First-principles data

Task: estimate the PBE result for the GeTiO4 (100) surface in Cmmm, #65 (9.7 Å thick film).
Answer: mean distance to the nearest neighbour 1.877 Å, distance between the film's outermost nuclei 8.878 Å and shortest distance between two atoms 1.828 Å

Task: estimate the PBEsol result for the (001) surface of TiW in P21/m (5.1 Å film).
Answer: mean distance to the nearest neighbour 2.525 Å, distance between the film's outermost nuclei 3.588 Å and shortest distance between two atoms 2.525 Å

Task: estimate the PBE result for the MoZrN2 (11-20) surface in P-6m2, #187 (9.0 Å thick film).
Answer: mean distance to the nearest neighbour 2.117 Å, distance between the film's outermost nuclei 7.677 Å and shortest distance between two atoms 2.034 Å

Task: estimate the PBE result for the CdSn2SeTe2 (010) surface in P21/m, #11 (8.8 Å thick film).
Answer: mean distance to the nearest neighbour 2.827 Å, distance between the film's outermost nuclei 7.616 Å and shortest distance between two atoms 2.649 Å

Task: estimate the PBEsol result for the ThCr2Si2-type Ni2BaAs2 (101) surface (3.8 Å thick film).
Answer: mean distance to the nearest neighbour 2.428 Å, distance between the film's outermost nuclei 2.747 Å and shortest distance between two atoms 2.258 Å

Q: What does PBEsol give for a (001) surface slab of ZrC (zirconium carbide) (ca. 9 Å thick, outermost zirconium exchanged for hafnium)?
A: The mean distance to the nearest neighbour is 2.273 Å, the height between the outermost atoms is 6.987 Å and the distance from a replaced site to the nearest atom of the rest of the film is 2.219 Å.

Task: estimate the PBEsol result for a (110) surface slab of In2CuAu3 (ca. 8 Å thick, outermost indium exchanged for aluminum).
Answer: mean distance to the nearest neighbour 2.700 Å, height between the outermost atoms 5.003 Å and distance from a replaced site to the nearest atom of the rest of the film 2.646 Å

Q: What does PBEsol give for the TiGe2O6 (001) surface in C2/c, #15 (5.2 Å thick film)?
A: The mean distance to the nearest neighbour is 1.792 Å, the distance between the film's outermost nuclei is 4.988 Å and the shortest distance between two atoms is 1.755 Å.

Q: What does PBE give for the (100) surface of NaMnP in P4/nmm (5.6 Å film)?
A: The mean distance to the nearest neighbour is 2.510 Å, the distance between the film's outermost nuclei is 4.115 Å and the shortest distance between two atoms is 2.250 Å.

Q: What does PBE give for the NiPt2Fe (110) surface in P4/mmm, #123 (7.7 Å thick film)?
A: The mean distance to the nearest neighbour is 2.619 Å, the distance between the film's outermost nuclei is 5.692 Å and the shortest distance between two atoms is 2.602 Å.

Q: What does PBEsol give for the MnP-type platinum silicide (010) surface (3.6 Å thick film)?
A: The mean distance to the nearest neighbour is 2.429 Å, the distance between the film's outermost nuclei is 2.656 Å and the shortest distance between two atoms is 2.429 Å.

Task: estimate the LDA result for the trigonal tellurium (10-11) surface (5.3 Å thick film).
Answer: mean distance to the nearest neighbour 2.771 Å, distance between the film's outermost nuclei 3.693 Å and shortest distance between two atoms 2.704 Å